Formula & Symmetry & Theory & Electron density of states mass [m_e] & Effective density of conduction states at 300 K [per cm³] & Distance to the next conduction band [eV] & Hole mass [m_e] & Hole density of states mass [m_e] & Effective density of valence states at 300 K [per cm³] \\
\hline
HgHfS2 & R3m & r2SCAN+rVV10 & 1.4 & 4.1e+19 & 2.10 & 0.85 & 3.3 & 1.5e+20 \\